We ran DFT-HSE06 on the (101) face of AlNaPo2 [I4/mcm, #140] (film 5.3 angstroms in thickness) and found that its calculated band-gap energy is 2.30 eV.

We ran DFT-r2SCAN on the (311) surface of ScRh3 [Pm-3m] (4.7 Å film) and found that its calculated band-gap energy is 0.00 eV.